Compound & Symmetry & Functional & Remark & Average electron effective mass [m_e] \\
\hline
monoclinic Cl$_6$InK$_2$Tl$_3$ & C2, no. 5 & HSE06 hybrid DFT & doubtful & 0.54 \\
tetragonal LaNbS$_4$ & I4$_1$/a, no. 88 & r2SCAN meta-GGA & doubtful & 1.81 \\
rhombohedral As$_2$CdCsK$_2$Rb & R3m, no. 160 & BLYP & - & 0.26 \\
cubic Ba$_2$GeO$_6$Ti & Fm-3m, no. 225 & OFR2 & - & 0.47 \\
rhombohedral AuF$_6$Rb & R-3m, no. 166 & r2SCAN meta-GGA & doubtful & 3.15 \\
trigonal CsI$_3$Tl$_2$ & P-3m1, no. 164 & WC & - & 0.38 \\
Ba2AlTaO6 & Fm-3m & DFT (PBEsol) & - & 0.84 \\
rhombohedral Al$_2$As$_4$In$_5$P$_3$ & R3m, no. 160 & DFT (PBEsol) & doubtful: the gap is so narrow that the bands may be inverted & 0.04 \\
tetragonal AgCuSc$_2$Se$_4$ & I-42m, no. 121 & HSE06 hybrid DFT & - & 1.52 \\
trigonal AsGa$_2$In$_4$P$_5$ & P3m1, no. 156 & HSE06 hybrid DFT & - & 0.09 \\
triclinic Cl$_4$Sr & P-1, no. 2 & HLE16 & doubtful & 3.32 \\
orthorhombic InO$_4$ScSr & Cmc2$_1$, no. 36 & AK13 & doubtful & 1.97 \\
rhombohedral Al$_2$As$_4$In$_3$P & R3m, no. 160 & r2SCAN meta-GGA & - & 0.07 \\
half-Heusler sodium zinc antimonide & F-43m, no. 216 & r2SCAN meta-GGA & - & 0.03 \\
rhombohedral Ge$_2$Pb$_2$STe$_3$ & R3m, no. 160 & DFT (PBEsol) & - & 0.15 \\
Rb$_{2}$LiAlH$_{6}$ & P-3m1 & DFT (PBEsol) & - & 0.44 \\
rhombohedral Cd$_5$SSe$_2$Te$_2$ & R3m, no. 160 & r2SCAN meta-GGA & - & 0.09 \\
rhombohedral Cu$_3$S$_3$TaTe & R3m, no. 160 & BEEF-vdW & - & 1.24 \\
monoclinic As$_3$Ga$_2$Na$_6$P & Cm, no. 8 & DFT-LDA & doubtful: it relaxed to a cell whose proportions differ from the given one's by over 8% & 0.56 \\
orthorhombic Be$_2$STe$_3$Zn$_2$ & Pmm2, no. 25 & r2SCAN meta-GGA & - & 0.33 \\
rhombohedral AlIn$_2$LaO$_6$ & R-3, no. 148 & DFT (PBEsol) & - & 0.38 \\
monoclinic scandium sesquiselenide & P2$_1$/m, no. 11 & SCAN+rVV10 & doubtful & 0.78 \\
trigonal AlIn$_5$P$_6$ & P3m1, no. 156 & TASK & - & 0.16 \\
KRb2TlCl6 & R-3 & WC & - & 0.86 \\